Computed values

AlSrNaF6 (space group #216) by DFT-PBE -> magnetic moment 0.0 Bohr magnetons per atom
AuMgLiC4 (space group #5) by DFT-r2SCAN -> magnetic moment 0.0 Bohr magnetons per atom
CrMnF6 (space group #148) by DFT-r2SCAN -> magnetic moment 0.0 Bohr magnetons per atom
Mg3CdS4 (space group P-43m) by r²SCAN+rVV10 -> magnetic moment 0.0 Bohr magnetons per atom
NiDy2B6 (space group #127) by DFT-PBE (remark: 4f moments left out) -> magnetic moment 0.0 Bohr magnetons per atom
CrAl3O6 (space group #2) by r²SCAN+U -> magnetic moment 0.0 Bohr magnetons per atom
LS2 (space group #5) by DFT-r2SCAN -> magnetic moment 0.0 Bohr magnetons per atom
AlAgLa (space group #62) by DFT-r2SCAN -> magnetic moment 0.0 Bohr magnetons per atom